DFT results

Task: estimate the r2SCAN+rVV10 result for the (001) surface of Sr2YbNbO6 (P21/c).
Answer: surface energy γ 1.36 J m-2

Q: What does r2SCAN+rVV10 give for the (0 1 3) face of GaY6S4 (Cmcm, orthorhombic)?
A: The surface energy γ is 1.22 J m-2.

Task: estimate the r2SCAN+rVV10 result for the (1 0 0) face of BiRhSm (Pnma, orthorhombic).
Answer: surface energy γ 1.29 J m-2

Task: estimate the r²SCAN result for the (1 1 1) face of TaAl8Sc7F48 (P-1, triclinic).
Answer: surface energy γ 0.77 J m-2

Task: estimate the r²SCAN result for the (21-30) face of NiAs-type CrSb.
Answer: surface energy γ 1.11 J m-2

Task: estimate the r2SCAN+rVV10 result for the (1 1 2) face of BiBa3As4 (Immm, orthorhombic).
Answer: surface energy γ 0.58 J m-2

Q: What does r²SCAN give for the (0 1 0) face of Ni5Si (Cmmm, orthorhombic)?
A: The surface energy γ is 2.40 J m-2.

Task: estimate the r²SCAN result for the (112) surface of TiNb4Mo3 (Pmmm).
Answer: surface energy γ 2.50 J m-2

Task: estimate the r²SCAN result for the (1 0 3) face of Mn2LaSi2 (I4/mmm, tetragonal) (no spin).
Answer: surface energy γ 1.47 J m-2

Task: estimate the r2SCAN+rVV10 result for the (1 3 0) face of Hf3Ge (P4_2/n, tetragonal).
Answer: surface energy γ 2.23 J m-2

Task: estimate the r2SCAN+rVV10 result for the (010) surface of ScRe2O6 (P21/c).
Answer: surface energy γ 2.20 J m-2

Q: What does r2SCAN+rVV10 give for the (1 1 2) face of Ga2Hg5Se8 (I-4m2, tetragonal) (remark: perhaps lowered by a distortion)?
A: The surface energy γ is 0.36 J m-2.